DFT results

Within GGA-PBEsol, the band of the Mo-N stretch of N bonded to two C and Mo (mixed with the skeletal bend at Mo bonded to four N; the higher in wavenumber of 2 such; one mode per cell) at the reacting site after the step N-H* + Mo(NtBu)2(NMe2)2 → N-Mo(NtBu)2(NMe2)* + HNMe2 on β-Si3N4(0001) with 6.0 NH2 and 6.0 NH per nm² (1.5 nm² cell) (remark: such values missed their lab check in r2SCAN+rVV10; the product may have lower forms) is found to have a vibrational frequency in the harmonic approximation of 569 cm-1.

The band of the umbrella of CH3 bonded to Si (3 modes per cell) at the reacting site after the step SiMe3(NMe2) → SiMe3* + NMe2* on siloxane-terminated α-quartz SiO2(0001) (1.4 nm² cell) was studied in rev-vdW-DF2 (remark: such values missed their lab check in r2SCAN+rVV10; the product may have lower forms), where its intensity-weighted band center in the harmonic approximation equals 1237 cm-1.

The band of the rock of CH3 bonded to C (the highest in wavenumber of 4 such; one mode per cell) at the reacting site before the step O-AlMe(OiPr)* + H2O → O-Al(OH)(OiPr)* + CH4 (earlier: AlMe2(OiPr) monomer binds at O-H and loses Me as CH4) on amorphous InGaZnO4 with 6.9 OH per nm² (1.2 nm² cell) was studied in r2SCAN+rVV10 (remark: such values missed their lab check in r2SCAN+rVV10; one small patch, and a learned potential made the glass), where its vibrational frequency in the harmonic approximation equals 1198 cm-1 and its harmonic frequency of the deuterated isotopologue (D replacing H) equals 1022 cm-1.

The band of the symmetric Ge-H stretch of GeH3 bonded to Ge (one mode per cell) at the reacting site after the step Ge2H6(g) → GeH3* + GeH3* (at the two atoms of one dimer (bare Si and bare Ge)) on Si(001)-(2×1) surface terminated with hydrogen except at the reaction site (2.4 nm² cell) was studied in r2SCAN+rVV10 (remark: the product may have lower forms), where its vibrational frequency in the harmonic approximation equals 2120 cm-1, its anharmonic wavenumber ν̃_anh (Morse approximation) equals 2042 cm-1 and its harmonic frequency of the deuterated isotopologue (D replacing H) equals 1503 cm-1.

Within PBEsol at r2SCAN's lattice, N in an interstitial position in cubic GaAs (charge -1, Cs symmetry, local vibrational mode: the 3rd highest of 3, mostly of atoms other than the defect's N) (remark: may lie within the host's longitudinal optical band) is found to have a harmonic mode frequency ω (64-site supercell, Brillouin zone sampled at one point) of 295 cm-1.

The band of the symmetric N-H stretch of hydrogen-bonded NH2 bonded to Al and Hf (one mode per cell) at the reacting site after the step N-H* + N-Hf(NH2)3* → (N)2Hf(NH2)2* + NH3 (earlier: HfCl4 binds at N-H and loses Cl as HCl, then NH3 replaces the grafted group's Cl with NH2, releasing HCl (three times)) on AlN(10-10), with one NH2 on each top Al and one H on each top N (0.9 nm² cell) was studied in r2SCAN+rVV10 (remark: the product may have lower forms), where its vibrational frequency in the harmonic approximation equals 3291 cm-1 and its harmonic frequency of the deuterated isotopologue (D replacing H) equals 2378 cm-1.

Within rev-vdW-DF2, the band of the Ge-Cl stretch of Cl bonded to Ge (2 modes per cell) at the reacting site after the step MoO2Cl* → MoO2* + Cl* (earlier: MoO2Cl2 dissociates at its bond to Cl) on p(2×2) asymmetric-dimer phase of bare Ge(100) (1.3 nm² cell) (remark: the product may have lower forms) is found to have an intensity-weighted band center in the harmonic approximation of 367 cm-1.

The Si–vacancy complex (Si_La–Vac_O) in A-type La2O3 (charge +1, at a 4-fold site of O, C1 but nearly Cs symmetry, local vibrational mode: the 2nd highest of 3) was studied in r²SCAN (remark: its lab check passed, but had no case like this), where its vibrational frequency in the harmonic approximation equals 693 cm-1 and its wavenumber ν̃ in the harmonic approximation (Si-30 replacing Si-28 on the defect's Si site) equals 688 cm-1.

The band of the symmetric Si-C stretch of CH3 bonded to Si (one mode per cell) at the reacting site before the step O-SiMe3* + Al2Me6 → O-Al2Me5* + SiMe4 (earlier: SiMe3(NMe2) binds at O-H and loses NMe2 as HNMe2) on hydroxylated alpha-Al2O3 (0001) carrying 15.3 × 10¹⁴ bridging OH/cm² (1.4 nm² cell) was studied in rev-vdW-DF2 (remark: such values missed their lab check in r2SCAN+rVV10), where its vibrational frequency in the harmonic approximation equals 619 cm-1.

The band of the skeletal bend at C bonded to two C and N (mixed with the bend of CH bonded to two C; the highest in wavenumber of 3 such; one mode per cell) at the reacting site after the step OH* + aniline → NHPh* + H2O on hydroxylated (-111) face of monoclinic-phase HfO2 with singly coordinated OH at 2.3 nm⁻² and bridging OH at 2.3 nm⁻² (1.3 nm² cell) was studied in r2SCAN+rVV10 (remark: such values missed their lab check in r2SCAN+rVV10; the product may have lower forms), where its vibrational frequency in the harmonic approximation equals 775 cm-1.

The band of the rock of CH3 bonded to C (mixed with the wag of CH2 bonded to C and Zn; the 2nd highest in wavenumber of 4 such; one mode per cell) at the reacting site before the step ZnEt* → Zn* + Et* (earlier: ZnEt2 dissociates at its bond to Et) on clean Ru(0001) (1.0 nm² cell) was studied in GGA-PBEsol (remark: such values missed their lab check in r2SCAN+rVV10), where its vibrational frequency in the harmonic approximation equals 1098 cm-1.

Within GGA-PBEsol, the band of the bend of CH bonded to two C and Rh (mixed with the C-C stretch of CH bonded to two C and Rh; the 4th highest in wavenumber of 6 such; 2 modes per cell) at the reacting site before the step C5H5* + H* → CpH (earlier: CpH dissociates at a bond to H) on clean Rh(111) (1.0 nm² cell) (remark: such values missed their lab check in r2SCAN+rVV10) is found to have an intensity-weighted band center in the harmonic approximation of 926 cm-1.